DFT results

We ran r2SCAN+rVV10 on the (102) surface of LiCuIn2Te4 (I-4) and found that its surface energy is 0.48 J/m2.

We ran r2SCAN+rVV10, harmonic on tetragonal Ag2InBSe4 (No. 82) and found that its lowest Γ-point optical phonon frequency (r2SCAN, negative if imaginary) is 11 cm^-1, its largest vibrational wavenumber at the Brillouin-zone centre (r2SCAN, LO shift omitted) is 539 cm^-1, its minimum r2SCAN phonon frequency at cell-doubling zone-boundary points (negative if imaginary) is 21 cm^-1 and its ω_max (r2SCAN) is 567 cm^-1.